Simulation summary

CdMgSi2P4 (I-4) by r2SCAN -> high-frequency dielectric constant ε_∞ 8.65, lattice contribution to the static dielectric constant 2.39, refractive index 2.94, birefringence δ 0.012, reflectance in the transparent region below the gap 0.243, α_el 28.9 Å³ per formula unit